r2SCAN+rVV10 gives a metal-ferroelectric-metal stack of (001)-oriented P4mm BaTiO3 and Pt(001) electrodes at zero bias (17 cation planes thick, terminated by BaO, fcc platinum strained to the film, atomically sharp single-domain model, Sr in place of all outermost cations at the top interface, polarized away from the top interface, planes counted from the interface the polarization leaves) (remark: not checked against measurements) a N(EF) in cation plane 13 of 1.5e-06 per eV per cation, a N(EF) in cation plane 14 of 0.00038 per eV per cation, a N(EF) in cation plane 15 of 0.00013 per eV per cation, a N(EF) in cation plane 16 of 0.0064 per eV per cation and a N(EF) in cation plane 17 of 0.018 per eV per cation. r2SCAN+rVV10 gives a metal-ferroelectric-metal stack of (001)-oriented P4mm PbZr0.5Ti0.5O3 and Pd(001) electrodes at zero bias (16 cation planes thick, ending in (Zr,Ti)O2 below and PbO above, ordered alloy, fcc Pd strained to fit the film, single domain, polarized away from the top interface, planes counted from the interface that the polarization points away from) (remark: not checked against measurements; an interface reacted) a N(EF) in cation plane 13 of 0.00052 per eV per cation, a N(EF) in cation plane 14 of 0.0095 per eV per cation, a N(EF) in cation plane 15 of 0.021 per eV per cation and a N(EF) in cation plane 16 of 0.089 per eV per cation. r2SCAN+rVV10 predicts that a shorted capacitor of tetragonal (P4mm) PbTiO3 (001) between Fe(001) electrodes (17 cation planes thick, ending in TiO2, bcc Fe strained to fit the film, abrupt single-domain model, planes counted from the interface that the polarization points away from) (remark: not checked against measurements) has a N(EF) in cation plane 13 of 0.35 per eV per cation, a N(EF) in cation plane 14 of 0.0032 per eV per cation, a N(EF) in cation plane 15 of 0.28 per eV per cation, a N(EF) in cation plane 16 of 0.015 per eV per cation and a N(EF) in cation plane 17 of 0.20 per eV per cation.